Task: estimate the BEEF-vdW on rescaled rev-vdW-DF2 geometries result for atomic oxygen incorporated interstitially just below the Si-terminated (111) facet of C54 TiSi2 (axes a < b < c, the most weakly bound atom of an adsorbed layer of 10.3 O atoms/nm² (7 per cell), with the others left on the surface, most stable site up to 2.15 Å deep) (remark: the same calculation in rev-vdW-DF2 missed its lab check on pure metals; the clean surface is partly reconstructed; metastable, as a structure with another adatom moved lies lower; reference state: metastable, as a structure with one of the layer's atoms under the surface lies lower).
Answer: relative energy vs. surface O 0.78 eV

Q: What does RPBE on rescaled rev-vdW-DF2 geometries give for subsurface O interstitial in Rh(111) (weakest-bound O at 10.6 atoms/nm² (6/cell), most stable site at 2.15–4.3 Å depth, others still adsorbed) (remark: the same calculation in rev-vdW-DF2 missed its lab check on pure metals)?
A: The relative energy vs. surface O is 2.16 eV.

Task: estimate the r2SCAN+rVV10 on rescaled rev-vdW-DF2 geometries result for subsurface interstitial O under the Si-terminated tetragonal WSi2(112) surface (the most weakly bound atom of an adsorbed layer of 4.8 O atoms/nm² (4 per cell), with the others left on the surface, most stable site up to 2.15 Å deep) (remark: the same calculation in rev-vdW-DF2 missed its lab check on pure metals).
Answer: relative energy vs. surface O 2.54 eV

Task: estimate the r2SCAN+rVV10 on rescaled rev-vdW-DF2 geometries result for subsurface interstitial O under the Ni-terminated δ-Ni2Si(100) surface (axes b < a < c, the most weakly bound atom of an adsorbed layer of 9.6 O atoms/nm² (5 per cell), with the others left on the surface, most stable site 2.15 to 4.3 Å deep) (remark: the same calculation in rev-vdW-DF2 missed its lab check on pure metals; reference state: metastable, as a structure with another adatom moved lies lower).
Answer: relative energy vs. surface O 1.96 eV

Task: estimate the r2SCAN+rVV10 on rescaled rev-vdW-DF2 geometries result for subsurface interstitial O under the Al-terminated Al3Ti(110) surface (the most weakly bound atom of an adsorbed layer of 10.0 O atoms/nm² (7 per cell), with the others left on the surface, most stable site 2.15 to 5 Å deep) (remark: the same calculation in rev-vdW-DF2 missed its lab check on pure metals; the layer reconstructs the surface, and other reconstructions may be lower; reference state: metastable, as a structure with one of the layer's atoms under the surface lies lower).
Answer: relative energy vs. surface O 1.56 eV

Q: What does r2SCAN+rVV10 on rescaled rev-vdW-DF2 geometries give for subsurface interstitial O under the Al-terminated θ-CuAl2(001) surface (the most weakly bound atom of an adsorbed layer of 5.5 O atoms/nm² (4 per cell), with the others left on the surface, most stable site up to 2.15 Å deep) (remark: the same calculation in rev-vdW-DF2 missed its lab check on pure metals)?
A: The relative energy vs. surface O is 1.01 eV.

Q: What does r2SCAN+rVV10 on rescaled rev-vdW-DF2 geometries give for subsurface interstitial O under the Al-terminated γ-TiAl(110) surface (indices of the four-atom cell, the most weakly bound atom of an adsorbed layer of 4.4 O atoms/nm² (3 per cell), with the others left on the surface, most stable site up to 2.15 Å deep) (remark: the same calculation in rev-vdW-DF2 missed its lab check on pure metals; the slab may have a lower magnetic state)?
A: The relative energy vs. surface O is 0.65 eV.

Task: estimate the BEEF-vdW on rescaled rev-vdW-DF2 geometries result for a subsurface O interstitial at the Ir(211) stepped surface (9.6 O/nm² adlayer (7 per cell), weakest-bound atom placed in its most stable position at most 2.15 Å beneath the surface, all others adsorbed) (remark: the same calculation in rev-vdW-DF2 missed its lab check on pure metals; metastable, as a structure with another adatom moved lies lower).
Answer: relative energy vs. surface O 1.71 eV

Q: What does r2SCAN+rVV10 on rescaled rev-vdW-DF2 geometries give for subsurface O_i beneath Al/Ni-terminated NiAl(110) (10.0 O/nm² adlayer (7 per cell), weakest-bound atom placed in its most stable position at most 2.15 Å beneath the surface, all others adsorbed) (remark: the same calculation in rev-vdW-DF2 missed its lab check on pure metals)?
A: The relative energy vs. surface O is 0.88 eV.

Q: What does r2SCAN+rVV10 on rescaled rev-vdW-DF2 geometries give for an interstitial O atom beneath the CoSi2(111) surface with Si termination (weakest-bound O at 10.1 atoms/nm² (5/cell), most stable site at 2.58–5.16 Å depth, others still adsorbed) (remark: the same calculation in rev-vdW-DF2 missed its lab check on pure metals; the thin clean slab is slightly more stable with its upper planes slid; the layer reconstructs the surface, and other reconstructions may be lower; metastable, as a structure with a displaced host atom lies lower; reference state: metastable, as a structure with a displaced host atom lies lower)?
A: The relative energy vs. surface O is 1.51 eV.

Task: estimate the r2SCAN+rVV10 on rescaled rev-vdW-DF2 geometries result for subsurface interstitial O under the Al/Rh-terminated RhAl(110) surface (the most weakly bound atom of an adsorbed layer of 5.3 O atoms/nm² (4 per cell), with the others left on the surface, most stable site 2.15 to 4.3 Å deep) (remark: the same calculation in rev-vdW-DF2 missed its lab check on pure metals).
Answer: relative energy vs. surface O 3.80 eV

Q: What does r2SCAN+rVV10 on rescaled rev-vdW-DF2 geometries give for an interstitial O atom beneath the Mo3Si(110) surface with Si termination (4.4 O/nm² adlayer (3 per cell), weakest-bound atom placed in its most stable position at most 2.15 Å beneath the surface, all others adsorbed) (remark: the same calculation in rev-vdW-DF2 missed its lab check on pure metals; a host atom moved far off its site)?
A: The relative energy vs. surface O is 1.83 eV.

Task: estimate the RPBE on rescaled rev-vdW-DF2 geometries result for subsurface O interstitial in Cu(111) (weakest-bound O at 15.8 atoms/nm² (8/cell), most stable site at 2.15–4.3 Å depth, others still adsorbed) (remark: the same calculation in rev-vdW-DF2 missed its lab check on pure metals; metastable, as a structure with a displaced host atom lies over 1 eV lower; reference state: magnetic, but relaxed without spin; reference state: metastable, as a structure with a displaced host atom lies over 1 eV lower).
Answer: relative energy vs. surface O -1.61 eV